We ran mBEEF on Sc2CoAs (space group Amm2) (+1.2% biaxial strain in the (010) plane) and found that its calculated band-gap energy is 0.00 eV.